DFT results

ωB97M-V//r²SCAN+rVV10 gives SF6 on the bare GaAs(110) surface (coverage 0.74 per nm², reacted: split into SF3 (unbound) and 3 × F (on Ga), 3 S-F bonds opened) (remark: the same calculation in r2SCAN+rVV10 missed its lab check; other products may be lower) a ΔE_ads, reactive, from the gas phase (exothermic < 0) of -2.47 eV.